Simulation summary

SrV2C2 in P4mm (spins ferromagnetic) was studied in PW91, where its magnetic moment per atom equals 0.07 μ_B/atom.

Within PBE+U, Eu5Ni2B6 in R-3m, #166 is found to have a magnetic moment per atom of 2.83 μ_B/atom.

Sr2IrPdO6 in I4/m, #87 (constrained to the Sr2IrNiO6 lattice) was studied in DFT-PBE, where its magnetic moment per atom equals 0.19 μ_B/atom.

Fe2PBr in R-3m (at 6 GPa) was studied in revTPSS, where its magnetic moment per atom equals 0.49 μ_B/atom.